- CaMg2S3 [P-3m1]: PBEsol+D3(BJ) directionally averaged hole effective mass (harmonic mean) 0.498 m_e
- cadmium orthosilicate [I-42d]: rMS-RPBEl (remark: doubtful: it includes the strain energy of another functional's geometry) formation energy per atom -1.66 eV atom⁻¹